GeCu2O4 [C2/c], Ag replacing Cu (AgCu), 1 in 8 by DFT (PBEsol) (remark: doubtful: it relaxed to a cell whose proportions differ from the given one's by over 8%) -> substitution energy E_sub 1.31 eV